Crystal  Space group  System  Theory  Remark  Result
Ta  #229  vacancy-assisted diffusion of substitutional vanadium on tantalum sites, path: the lowest for long-range travel  DFT (r2SCAN)  -  migration barrier 1.02 eV
diffusion of the N vacancy in bulk rock-salt TiN  -  -  RPBE  not checked against measurements  migration barrier 3.33 eV
N3 Nb4  #139  vacancy-assisted zirconium migration, substituting for Nb, as a complex with a vacant Nb site  PBEsol on r2SCAN geometries  not checked against measurements; activation energies built on it missed their lab check  migration barrier (within the (001) plane) 3.89 eV; upper bound on the migration barrier (in all three dimensions) 4.58 eV; top of the highest hop in which the guest moves (above the lowest guest-vacancy pair) 2.94 eV
Al1 Os1  #221  vacancy-assisted iridium migration, substituting for Os, as a complex with a vacant Os site  PBEsol on r2SCAN geometries  not checked against measurements; an upper bound; activation energies built on it missed their lab check  migration barrier (in all three dimensions) 3.11 eV; top of the highest hop in which the guest moves (above the lowest guest-vacancy pair) 3.03 eV